Simulation summary

| compound | symmetry | case | functional | electronic band gap from the Hammer–Hansen–Nørskov (RPBE) functional [eV] |
|---|---|---|---|---|
| LaVGe3 | P63/mmc | compare: elements | RPBE | 0.00 |
| ZrNi4As2 | P4_2/mnm | compare: elements | RPBE | 0.00 |
| YIn(AsO4)2 | I-4m2 | compare: mixture | RPBE | 2.31 |